First-principles data

Crystal & Symmetry & System & Method & Result \\
\hline
Pd$_{3}$Sc$_{2}$Mg & P4/mmm, tetragonal & under an applied pressure of 2.5 GPa & PBEsol & lowest optical phonon at the zone centre (negative if imaginary) 88.18 cm⁻¹ \\
MoHfS$_{3}$Te & P3m1, trigonal & - & r2SCAN+rVV10 & lowest optical phonon at the zone centre (negative if imaginary) 22.47 cm⁻¹ \\
ZrSnI$_{6}$ & R$\bar{3}$, rhombohedral & - & r2SCAN+D3(BJ) & lowest optical phonon at the zone centre (negative if imaginary) 30.70 cm⁻¹; mean electronic relative permittivity 7.594; long-wavelength refractive index (mean over directions) 2.756 \\
Zn$_{2}$Ag$_{4}$Ca & I4/mmm, tetragonal & - & HSE06 & lowest optical phonon at the zone centre (negative if imaginary) 50.91 cm⁻¹ \\
L12 NbRu3 & Pm-3m & - & r2SCAN & lowest optical phonon at the zone centre (negative if imaginary) 133.5 cm⁻¹ \\
RbBr$_{2}$ & C2/m, monoclinic & - & r2SCAN & lowest optical phonon at the zone centre (negative if imaginary) 19.76 cm⁻¹ \\
Cd$_{4}$SSe$_{2}$Te & P$\bar{4}$m2, tetragonal & - & GAM & lowest optical phonon at the zone centre (negative if imaginary) 36.66 cm⁻¹ \\
Al$_{2}$In$_{3}$AsSb$_{4}$ & R3m, rhombohedral & under an applied pressure of 3 GPa & r2SCAN & lowest optical phonon at the zone centre (negative if imaginary) 25.57 cm⁻¹ \\
gamma-SeO2 & Pmc21 & - & r2SCAN+D3(BJ) & lowest optical phonon at the zone centre (negative if imaginary) 30.45 cm⁻¹ \\
CaLa2Te3 & P-3m1 & +3.6% shear strain between [0001] and [1-100] & HSE03 & lowest optical phonon at the zone centre (negative if imaginary) 67.63 cm⁻¹ \\
Ge$_{2}$Si$_{2}$C & R3m, rhombohedral & (0001) plane strained biaxially by +1.2% & r2SCAN & lowest optical phonon at the zone centre (negative if imaginary) 56.12 cm⁻¹ \\
A15 V$_{3}$Si & Pm$\bar{3}$n, cubic & - & PET-MAD-S 1.6 (machine-learned potential) & lowest optical phonon at the zone centre (negative if imaginary) 171.5 cm⁻¹ \\
Sr$_{2}$GeSe$_{4}$ & Ama2, orthorhombic & (001) plane strained biaxially by -2.25% & PBEsol & lowest optical phonon at the zone centre (negative if imaginary) 38.77 cm⁻¹; mean electronic relative permittivity 6.693; long-wavelength refractive index (mean over directions) 2.587 \\
Ti$_{2}$NbTa$_{3}$C$_{6}$ & P3m1, trigonal & - & PBEsol & lowest optical phonon at the zone centre (negative if imaginary) 80.80 cm⁻¹; resistivity from phonons at 300 K (in the basal plane) 18.30 μΩ cm; resistivity from phonons at 300 K (along c) 19.17 μΩ cm; electron-phonon coupling constant λ 0.568; electrons' mean free path at 300 K 5.508 nm \\
GaScY$_{2}$N$_{4}$ & Pmmm, orthorhombic & same cell size and shape as Y$_{2}$ScInN$_{4}$ & PET-MAD-S 1.6 (machine-learned potential) & lowest optical phonon at the zone centre (negative if imaginary) -193.5 cm⁻¹ \\
InSn$_{2}$Au & I$\bar{4}$m2, tetragonal & - & PBEsol & lowest optical phonon at the zone centre (negative if imaginary) 28.51 cm⁻¹ \\
ZnPt$_{2}$Ru & P4/mmm, tetragonal & - & HSE12s & lowest optical phonon at the zone centre (negative if imaginary) 101.0 cm⁻¹ \\
SnMg$_{2}$O$_{4}$ & C2/m, monoclinic & - & PBEsol & lowest optical phonon at the zone centre (negative if imaginary) 173.9 cm⁻¹; mean electronic relative permittivity 3.422; long-wavelength refractive index (mean over directions) 1.850 \\
PtNb$_{5}$ & Cmmm, orthorhombic & - & PET-OMat-S (machine-learned potential) & lowest optical phonon at the zone centre (negative if imaginary) 91.62 cm⁻¹ \\
TaScP$_{2}$ & R$\bar{3}$m, rhombohedral & - & PET-OMAD-S (machine-learned potential) & lowest optical phonon at the zone centre (negative if imaginary) 146.7 cm⁻¹ \\
Mg$_{2}$SeTe & I$\bar{4}$2d, tetragonal & (100) plane strained biaxially by -1.5% & r2SCAN & lowest optical phonon at the zone centre (negative if imaginary) 67.23 cm⁻¹; mean lattice thermal conductivity at 300 K 10.60 W/(m K); lattice thermal conductivity across the c axis at 300 K 10.76 W/(m K); lattice thermal conductivity along the c axis at 300 K 10.29 W/(m K); mean lattice thermal conductivity at 300 K with a single isotope of each element 11.11 W/(m K) \\
TiPdNiAl & F-43m & - & MACE-MPA-0 (machine-learned potential) & lowest optical phonon at the zone centre (negative if imaginary) 108.6 cm⁻¹ \\
Ga$_{2}$FeMn & Fm$\bar{3}$m, cubic & same cell size and shape as MnFeAl$_{2}$ & r2SCAN & lowest optical phonon at the zone centre (negative if imaginary) 171.6 cm⁻¹ \\
Cd4HgS4Se & R3m & - & PET-OMat-S (machine-learned potential) & lowest optical phonon at the zone centre (negative if imaginary) 22.74 cm⁻¹ \\